Calculated properties

amorphous multicomponent oxide with In, Ga and Zn cations in a mole ratio of 5:1:3, O atom (bonded to 2 In and 2 Zn; 2.90 Å from the defect) at an O vacancy holding one H (charge +1; as H on metal; the missing O was bonded to 3 In and 1 Zn; nearest metals Zn at 1.9 Å, In at 2.1 Å, In at 2.2 Å, In at 2.8 Å and Zn at 3.0 Å) by r²SCAN (remark: such values missed their lab check; a learned potential made the glass) → C_Q (e²qQ/h) of ¹⁷O 4.38 MHz, quadrupolar asymmetry parameter η$_Q$ 0.82
amorphous indium zinc oxide with an atomic In:Zn ratio of 1:2, O atom (bonded to 1 In and 3 Zn; 2.62 Å from the defect) at an O vacancy holding one H (charge +1; as H on metal; the missing O was bonded to 4 Zn; nearest metals Zn at 1.8 Å, Zn at 1.8 Å, Zn at 2.0 Å, Zn at 2.4 Å and Zn at 3.1 Å) by r²SCAN (remark: such values missed their lab check; a learned potential made the glass) → C_Q (e²qQ/h) of ¹⁷O -3.27 MHz, quadrupolar asymmetry parameter η$_Q$ 0.89
amorphous indium zinc oxide with an atomic In:Zn ratio of 5:1, O atom (of a hydroxyl; neighbours Zn at 2.01 Å (which has 4 O), In at 2.08 Å (5 O), Zn at 2.30 Å (5 O); H at 1.000 Å; 1.0 Å from the defect) at interstitial H (charge -1; as a hydroxyl; nearest metals Zn at 2.5 Å, Zn at 2.6 Å, In at 2.7 Å, In at 2.7 Å and In at 2.8 Å) by LAK on r2SCAN geometries (remark: such values missed their lab check; a learned potential made the glass; it may ionize in a larger cell; metals trap two of the electrons, and in HSE06 such forms are almost never as stable as charge +1) → C_Q (e²qQ/h) of ¹⁷O -4.57 MHz, quadrupolar asymmetry parameter η$_Q$ 0.67
amorphous multicomponent oxide with In, Ga and Zn cations in a mole ratio of 3:2:1, O atom (bonded to 2 In and 1 Ga; 3.41 Å from the defect) at an O vacancy holding one H (charge -1; as H on metal; the missing O was bonded to 1 In, 2 Ga and 1 Zn; nearest metals Ga at 1.8 Å, Ga at 2.2 Å, In at 2.5 Å, Ga at 3.0 Å and Zn at 3.2 Å) by LAK on r2SCAN geometries (remark: such values missed their lab check; a learned potential made the glass; it may ionize in a larger cell; metals trap two of the electrons, and in HSE06 such forms are almost never as stable as charge +1; includes a lasting rearrangement of the glass) → C_Q (e²qQ/h) of ¹⁷O 4.80 MHz
amorphous gallium zinc oxide with an atomic Ga:Zn ratio of 1:1, O atom (bonded to 1 Ga and 3 Zn at 1.84 to 2.26 Å), defect-free, quenched sample 8 by HSE06 on r2SCAN geometries (remark: such values missed their lab check; a learned potential made the glass) → C_Q (e²qQ/h) of ¹⁷O 3.28 MHz
melt-quenched amorphous InGaZnO$_4$ (quench rate 270 K/ps), O atom (bonded to 1 In, 1 Ga and 2 Zn; 3.08 Å from the defect) at an O vacancy (charge +2; the missing O was bonded to 1 In, 1 Ga and 1 Zn; nearest metals Zn at 1.9 Å, In at 2.2 Å, Zn at 2.5 Å, Ga at 3.1 Å and Zn at 3.4 Å) by LAK on r2SCAN geometries (remark: such values missed their lab check; a learned potential made the glass; includes a lasting rearrangement of the glass) → C_Q (e²qQ/h) of ¹⁷O -2.05 MHz
amorphous Ga-Zn oxide (Ga:Zn = 1:2), O atom (bonded to 1 Ga and 3 Zn; 2.68 Å from the defect) at an O vacancy (charge 0; the missing O was bonded to 1 Ga and 3 Zn; nearest metals Zn at 1.4 Å, Ga at 1.7 Å, Zn at 2.5 Å, Zn at 2.7 Å and Zn at 2.8 Å) by r²SCAN (remark: such values missed their lab check; a learned potential made the glass) → C_Q (e²qQ/h) of ¹⁷O -1.23 MHz, quadrupolar asymmetry parameter η$_Q$ 0.65
amorphous Ga$_2$O$_3$, O atom (bonded to 3 Ga; 3.01 Å from the defect) at interstitial H (charge -1; as H on metal; nearest metals Ga at 1.6 Å, Ga at 2.8 Å, Ga at 2.9 Å, Ga at 3.0 Å and Ga at 3.2 Å) by HSE06 on r2SCAN geometries (remark: such values missed their lab check; a learned potential made the glass; usually not the lowest form at this charge) → C_Q (e²qQ/h) of ¹⁷O 4.85 MHz
amorphous In-Ga-Zn oxide (In:Ga:Zn = 2:3:1), O atom (bonded to 1 In and 2 Ga; 3.62 Å from the defect) at an O vacancy (charge 0; the missing O was bonded to 1 In and 2 Ga; nearest metals Ga at 1.6 Å, Ga at 1.6 Å, In at 2.3 Å, Ga at 3.5 Å and Ga at 3.8 Å) by r²SCAN (remark: such values missed their lab check; a learned potential made the glass) → C_Q (e²qQ/h) of ¹⁷O 4.86 MHz, quadrupolar asymmetry parameter η$_Q$ 0.54
amorphous gallium zinc oxide with an atomic Ga:Zn ratio of 5:1, O atom (bonded to 3 Ga; 3.93 Å from the defect) at interstitial H (charge +1; as a hydroxyl; nearest metals Ga at 2.4 Å, Ga at 2.4 Å, Ga at 2.8 Å, Zn at 2.9 Å and Ga at 3.0 Å) by HSE06 on r2SCAN geometries (remark: such values missed their lab check; a learned potential made the glass) → C_Q (e²qQ/h) of ¹⁷O 6.49 MHz
amorphous indium zinc oxide with an atomic In:Zn ratio of 2:1, O atom (bonded to 3 In; 2.98 Å from the defect) at interstitial H (charge +1; as a hydroxyl; nearest metals In at 2.6 Å, Zn at 2.6 Å, In at 2.7 Å, In at 2.7 Å and In at 3.0 Å) by HSE06 on r2SCAN geometries (remark: such values missed their lab check; a learned potential made the glass; includes a lasting rearrangement of the glass) → C_Q (e²qQ/h) of ¹⁷O 4.15 MHz
amorphous Ga-Zn oxide (Ga:Zn = 2:1), O atom (bonded to 2 Ga and 1 Zn; 2.98 Å from the defect) at an O vacancy holding one H (charge +1; as H on metal; the missing O was bonded to 3 Ga; nearest metals Ga at 1.7 Å, Ga at 2.1 Å, Ga at 3.0 Å, Ga at 3.0 Å and Zn at 3.1 Å) by HSE06 on r2SCAN geometries (remark: such values missed their lab check; a learned potential made the glass) → C_Q (e²qQ/h) of ¹⁷O 4.20 MHz
amorphous gallium zinc oxide with an atomic Ga:Zn ratio of 1:5, O atom (bonded to 1 Ga and 3 Zn; 3.87 Å from the defect) at an O vacancy holding one H (charge +1; as H on metal; the missing O was bonded to 1 Ga and 3 Zn; nearest metals Zn at 1.9 Å, Ga at 2.0 Å, Zn at 2.0 Å, Zn at 2.4 Å and Zn at 3.1 Å) by LAK on r2SCAN geometries (remark: such values missed their lab check; a learned potential made the glass) → C_Q (e²qQ/h) of ¹⁷O 2.74 MHz
amorphous multicomponent oxide with In, Ga and Zn cations in a mole ratio of 2:1:3, O atom (bonded to 3 In and 1 Ga; 2.73 Å from the defect) at an O vacancy holding one H (charge +1; as H on metal; the missing O was bonded to 2 In, 1 Ga and 1 Zn; nearest metals Ga at 1.7 Å, In at 2.2 Å, In at 2.5 Å, Zn at 2.5 Å and Ga at 3.2 Å) by LAK on r2SCAN geometries (remark: such values missed their lab check; a learned potential made the glass) → C_Q (e²qQ/h) of ¹⁷O 3.77 MHz
amorphous indium gallium oxide with an atomic In:Ga ratio of 2:1, O atom (neighbours Ga at 1.81 Å (which has 4 O), In at 2.05 Å (6 O), In at 2.08 Å (6 O); 3.52 Å from the defect) at an O vacancy (charge +2; the missing O was bonded to 2 In and 1 Ga; nearest metals Ga at 1.9 Å, In at 2.5 Å, In at 2.8 Å, In at 3.2 Å and In at 3.6 Å) by LAK on r2SCAN geometries (remark: such values missed their lab check; a learned potential made the glass; includes a lasting rearrangement of the glass) → C_Q (e²qQ/h) of ¹⁷O 4.28 MHz, quadrupolar asymmetry parameter η$_Q$ 0.16
amorphous In-Ga-Zn oxide (In:Ga:Zn = 1:1:4), O atom (bonded to 1 In, 1 Ga and 2 Zn; 3.11 Å from the defect) at interstitial H (charge -1; as H on metal; nearest metals Zn at 1.6 Å, Zn at 1.7 Å, In at 2.9 Å, In at 2.9 Å and Zn at 3.0 Å) by LAK on r2SCAN geometries (remark: such values missed their lab check; a learned potential made the glass; usually not the lowest form at this charge) → C_Q (e²qQ/h) of ¹⁷O 2.05 MHz